Calculated properties

We ran r²SCAN + harmonic transition-state theory on Ge_2Si≡Ge• near SiO2 on relaxed Si0.25Ge0.75(001) (0.5 Å into the Si0.25Ge0.75 from interface 2, total charge 0, reaction: Ge-H → H in one of that atom's back bonds) (remark: one path at one site in one model; only H's modes are counted; no tunnelling; the same calculation in HSE06 missed its lab check) and found that its KIE (k_H/k_D) of the forward reaction at 125 °C is 1.8 and its KIE (k_H/k_D) of the forward reaction at 400 °C is 1.6. We ran r²SCAN + harmonic transition-state theory on a Si dangling bond back-bonded to three Si atoms near the Al2O3/Si(001) interface (0.9 Å into the Si from interface 1, the upper (001) face of Si against Al2O3, total charge -1, reaction: Si-H + H in a bond of the channel → bare Si + H2) (remark: one path at one site in one model; the bonds that change differ from those named; only H's modes are counted; no tunnelling; the same calculation in HSE06 missed its lab check) and found that its KIE (k_H/k_D) of the forward reaction at 125 °C is 3.0 and its KIE (k_H/k_D) of the forward reaction at 400 °C is 2.0.